Computed values

Nb3AlC2 [P63/mmc, no. 194] / r²SCAN / elastic shear modulus 148 GPa / elastic modulus (E) 361 GPa